Ti2TaMo3 (P3m1) by r2SCAN+D3(BJ)+SOC → formation energy from the elements -0.12 eV atom⁻¹
NbZn₂ (I4/mmm, No. 139) by GGA-PBEsol → formation energy from the elements -0.10 eV atom⁻¹
NbMo₂Si₆ (C222, No. 21) by r²SCAN → formation energy from the elements -0.46 eV atom⁻¹
Ca₄Pd (Pm-3m, No. 221) by LAK → formation energy from the elements -0.26 eV atom⁻¹